F8 Hg2 Rb1 (C2/m) / r²SCAN+rVV10 / number of electrons in occupied 4p states per Rb atom 6.0 / E_F-referenced center of mass of the occupied Rb 4p partial DOS -7.68 eV / number of electrons in occupied 5d states per Hg atom 9.3 / E_F-referenced center of mass of the occupied Hg 5d partial DOS -6.46 eV / number of electrons in occupied 2p states per F atom 5.6 / E_F-referenced center of mass of the occupied F 2p partial DOS -2.92 eV